Simulation summary

α-quartz SiO2(0001) with 9.7 geminal silanols per nm², after replacing 0.7 OH per nm² by Cl, reaction OH(surface) + HCl(g) → Cl(surface) + H2O(g), 1.44 nm² cell by rev-vdW-DF2//r²SCAN+rVV10 (remark: not checked against measurements) → mean reaction energy between zero coverage and this coverage 0.48 eV
TiN (100), bare, bis(ethylcyclopentadienyl)ruthenium adsorbed on a full inhibitor layer of butanal (bound by butanal → C4H7O* + ½ H2; 5.6 per nm²), less one molecule per cell,, 1.78 nm² cell, gas at 10 Pa by transition-state theory on rev-vdW-DF2//r²SCAN+rVV10 (remark: not checked against measurements; with estimated vibrations) → common logarithm of the fraction of sites occupied by the intact molecule at equilibrium at 250 °C, disregarding reactions -10.3
dissociative (e,2e) reaction of gas-phase RuH2F2 leading to neutral RuHF2 and the H⁺ ion by B2GP-PLYP-D3(BJ)//ωB97X-D3(BJ) (remark: not checked against measurements) → minimum energy thermochemically required for the reaction at 0 K 15.92 eV
gaseous Mo(NtBu)2H⁻, anion of: bis(tert-butylimido)hydridomolybdenum by ωB97M-V//ωB97X-D3(BJ) (remark: a ground state's spin is unsure) → spin multiplicity of the lowest electronic state 3
H-covered Si(001)-2×1, reaction Si3H8(g) + H* → Si2H5* + SiH4(g) (exchange with a surface group; the molecule's Si atom gives one of its own H atoms to the leaving group, and takes the surface's) at a surface Si atom, 2.36 nm² cell by transition-state theory on r²SCAN+rVV10 (remark: not checked against measurements) → base-10 logarithm of the per-site rate (s⁻¹, per free site) of barrier crossing from the gas at 1 Torr and 400 °C -8.8, base-10 logarithm of the per-site rate (s⁻¹, per free site) of barrier crossing from the gas at 1 Torr and 600 °C -6.5, base-10 logarithm of the per-site rate (s⁻¹, per free site) of barrier crossing from the gas at 1 Torr and 800 °C -5.0, base-10 logarithm of the per-site rate (s⁻¹, per free site) of barrier crossing from the gas at 1 Torr and 1000 °C -3.9, log10 k (s⁻¹) for barrier crossing from the adsorbed state, 400 °C 0.2, log10 k (s⁻¹) for barrier crossing from the adsorbed state, 600 °C 3.1
dissociative (e,2e) reaction of gas-phase SiF3(NiPr2) leading to neutral SiF2(NiPr2) and the F⁺ ion by PBE0-D3(BJ)//ωB97X-D3(BJ) (remark: not checked against measurements) → minimum energy thermochemically required for the reaction at 0 K 24.16 eV
Si dangling bond (backed by three N) with added S near the interface of SiO2 on Si3N4, 2.0 Å into the amorphous Si3N4 from interface 1 by HSE (remark: one site in one model) → net spin moment, q = 0 1 Bohr magnetons, shortest bond distance from the S atom, to a neighbouring Si, charge state 0 2.097 Å, IAO charge of the S atom, charge state 0 -0.26 e, Hirshfeld spin population of the most spin-polarized atom, S, charge state 0 0.71 Bohr magnetons
gas-phase reaction TaCl5(NH2Me) → TaCl5 + MeNH2 by PBE0-D3(BJ) (remark: not checked against measurements) → reaction enthalpy for bond cleavage at 298 K 126.0 kJ/mol, reaction entropy at 298 K and 1 bar 159 J/(mol K)
reaction Ru(chd)* → Ru(cyclo[CH2CHCHCHCHCH])* + H* on Ru/Si-terminated CsCl-type RuSi(110), chd: 1,3-cyclohexadiene by RPBE//rev-vdW-DF2 (remark: the barrier may be too low, as DFT didn't follow the whole path) → forward activation barrier from the adsorbed reactant 0.48 eV
elementary step SiHOCH(CH2N(CH3)2)(CH3)* → SiOCH(CH2N(CH3)2)(CH3)* + H* on the nickel-terminated (100) surface of δ-Ni2Si (lattice parameters b < a < c) by r²SCAN+rVV10//rev-vdW-DF2 (remark: the same calculation in rev-vdW-DF2 missed its lab check; no saddle, as the path falls straight to the products) → maximum energy along the proposed reaction path, relative to the adsorbed reactant 0.10 eV
the reaction Al(CH3)(Cp)* → Al(Cp)* + CH3* on Al/Co-terminated CoAl(110) by harmonic transition-state theory on rev-vdW-DF2 (remark: this method missed its lab check on barriers) → log10(k1/s⁻¹), forward step, T = 200 °C 1.1, log10(k1/s⁻¹), forward step, T = 300 °C 2.9, log10(k1/s⁻¹), forward step, T = 400 °C 4.2, log10 of the reverse rate constant in s⁻¹ at 300 °C, per site at unit coverages 4.6
adsorbate-free Ge(001)-(2×1), reaction Si3H8(g) → Si2H5* + SiH3* (dissociative adsorption; the two halves go to facing atoms of two dimer rows) at whichever two nearby dimer atoms give the lowest path (bare Ge and bare Ge), 2.56 nm² cell by transition-state theory on rev-vdW-DF2//r²SCAN+rVV10 (remark: r2SCAN+rVV10 missed its lab check on barriers) → base-10 logarithm of the per-site rate (s⁻¹, per free site) of barrier crossing from the gas at 1 Torr and 300 °C -0.7, base-10 logarithm of the per-site rate (s⁻¹, per free site) of barrier crossing from the gas at 1 Torr and 400 °C -0.6, base-10 logarithm of the per-site rate (s⁻¹, per free site) of barrier crossing from the gas at 1 Torr and 500 °C -0.4, log10 k (s⁻¹) for barrier crossing from the adsorbed state, 300 °C 6.3, log10 k (s⁻¹) for barrier crossing from the adsorbed state, 400 °C 7.1, log10 k (s⁻¹) for barrier crossing from the adsorbed state, 500 °C 7.8
the first transition state in the aqueous cleavage of the Si-N bond of Si(OH)2-NH in the ring Si(OH)2NH(SiH2NH)3 (a cluster model of silicon nitride) by acid hydrolysis with H3O⁺, 3 further explicit waters, etchant at 1 mol/L, associative path; at this point: Si-O forms by ωB97M-V/SMD//B3LYP-D4 → Wiberg bond index of the Si–N bond to the leaving group 0.51, partial charge on the central Si from IAO population analysis 1.83 e, intrinsic atomic orbital (IAO) charge of the departing nitrogen -0.94 e, Si-O Wiberg bond order (forming bond) 0.20
unsupported ultrathin film of rutile-phase SnO2 (P42/mnm) consisting of 6 cation planes parallel to (100), bare by r²SCAN+rVV10 (remark: not checked against measurements) → interlayer separation Δz between cation planes 1 and 2 (plane 1 at the surface, two-face average) 2.404 Å, interlayer separation Δz between cation planes 2 and 3 (plane 1 at the surface, two-face average) 2.380 Å, interlayer separation Δz between cation planes 3 and 4 (plane 1 at the surface, two-face average) 2.382 Å
single Fe adatom on the Fe(100) surface by RPBE → adatom–Fe bond length (shortest) at the most stable site 2.39 Å, perpendicular height over the clean surface's highest atom, in the most favorable site 1.37 Å, Bader charge at the most stable site -0.11 e, abs(ms) of the adatom from Hirshfeld partitioning, lowest-energy adsorption site 3.00 Bohr magnetons
gaseous NI3, name: nitrogen triiodide by ωB97M-V//ωB97X-D3(BJ) → I 5p weight in the excess-electron MO of the relaxed anion 65 %, N 2p weight in the excess-electron MO of the relaxed anion 20 %, N 2s weight in the excess-electron MO of the relaxed anion 11 %, root-mean-square radius of the excess electron's orbital at the optimized anion geometry 2.5 Å